DFT results

Y4Fe4BC3 (I4mm) | DFT (PBEsol) | volume per atom: 14.6 Å³ per atom
In2GaAlAs4 (I-4) | HSE06 hybrid DFT | ΔHf: -0.45 eV atom⁻¹
La4SeO3 (Pm-3m) | optPBE-vdW | volume per atom: 20.8 Å³ per atom
Ti2Rh (I4/mmm), -1% biaxial strain in the (100) plane | HSE06 hybrid DFT (remark: without LO-TO splitting) | top zone-centre optical mode: 381 cm-1